When ordered InP0.5Sb0.5 [P-4m2] is calculated with PBE+D3(BJ), the volume is 29.8 Å³ per atom.